In₂SnTe (space group I4̄2d, No. 122) | SevenNet-l3i5 (machine-learned potential) | wavenumber of the lowest-lying optical phonon at the Brillouin zone centre (negative if imaginary): 24.00 cm⁻¹
WGaBr₆ (space group F4̄3m, No. 216) | HSE06 | ΔH_f: -0.49 eV per atom
Li₃MgAl₄ (space group P4̄m2, No. 115), lattice parameters set to Li₃MgIn₄ values | PBEsol | electronic density of states near the Fermi level (within about 0.2 eV): 0.401 states/eV per atom
Cu₄AgAl₅ (space group P4/mmm, No. 123) | PET-OMat-S (machine-learned potential) | ΔH_f: -0.14 eV per atom
C₁₈H₁₀Cl₂N₂O₄ (space group P2₁/c, No. 14) | PET-OMAD-S+D3(BJ) (machine-learned potential) (remark: without LO-TO splitting) | highest phonon wavenumber at q = 0 (without LO–TO splitting): 3122 cm⁻¹
AgCo₃CuAl₃ (space group P4mm, No. 99) | PBEsol | electronic density of states near the Fermi level (within about 0.2 eV): 0.748 states/eV per atom | spin polarization near the Fermi level: -54.57 % | maximum local spin moment: 1.635 Bohr magnetons
HfVSeTe₃ (space group Pm, No. 6) | optB86b-vdW | net spin moment: 0.22 μB per atom
Ta2W3Sn (space group Cmmm) | LDA | electronic density of states near the Fermi level (within about 0.2 eV): 0.601 states/eV per atom